BEEF-vdW run on tetragonal Ba2Zn4Ga3Si [P-4m2], neutral Ga vacancy (VGa) (4-fold site), 30-site supercell finished: near-Fermi-level density of states (DOS, window half-width ≈ 0.4 eV) = 0.440 states/eV per atom
PBEsol run on tetragonal AgZn2BO4 [I-42m] (remark: doubtful) finished: ⟨ε_∞⟩ = 4.881, directionally averaged long-wavelength refractive index = 2.209
SevenNet-0 (machine-learned potential) run on tetragonal Y2HfTi3Rh6 [I4mm] finished: highest Gamma-point phonon wavenumber of the calculated cell = 206.9 1/cm, mixing energy relative to YHf2Rh3 and YTi2Rh3 in the P4/mmm structure = 8.108 meV atom⁻¹
r²SCAN run on Co2AlSi2 [P-3m1] finished: near-Fermi-level density of states (DOS, window half-width ≈ 0.4 eV) = 0.318 states/eV per atom
r²SCAN run on hexagonal Ti2Sn [P63/mmc], Lu-on-Ti substitution (LuTi) (11-fold site), doped with 8.33% lutetium finished: cell length a = 4.778 Å, lattice constant c = 5.681 Å, average bond length at the dopant site (11 nearest neighbors) = 3.018 Å, ΔV_atom/V_atom = 3.164 %
HSE06 run on Y2RuCo, (110) film, about 7 Å thick finished: magnetization M = 0.41 μ_B/atom
r²SCAN run on tetragonal Co2NiGa3 [P4/mmm], (110)-oriented surface, 3.9 Å thick film finished: specific surface energy = 1.30 J/m^2
optPBE-vdW run on Zr3Zn2O [P4132], (001) surface, 7.2 Å film finished: work function = 3.67 eV